DFT results

Q: What does HSE06 hybrid DFT give for an O dangling bond (backed by one Si) with added H near the interface of SiO2 on Si(110) (5.8 Å into the amorphous SiO2 from interface 1) (remark: one site in one model; a lower structure may be missing; this method missed its lab check)?
A: The binding energy (positive if bound) relative to interstitial H 5.2 Å into the amorphous SiO2 (Fermi level at the VBM of Si) is 3.49 eV, the binding energy (positive if bound) relative to interstitial H 5.2 Å into the amorphous SiO2 (Fermi level at mid-gap of Si) is 3.49 eV and the binding energy (positive if bound) relative to interstitial H 5.2 Å into the amorphous SiO2 (Fermi level at the CBM of Si) is 3.49 eV.